DFT results

According to rev-vdW-DF2, OCCHCO adsorbed on the Co (0001) facet has a smallest bond length between O of the adsorbate and Co of the surface of 1.98 angstrom, a smallest bond length between C of the adsorbate and Co of the surface of 1.92 angstrom, an O-C bond length of the adsorbed species of 1.30 angstrom, a d_max(C-C) within the adsorbate of 1.43 angstrom and a C-H bond length of the adsorbed species of 1.10 angstrom.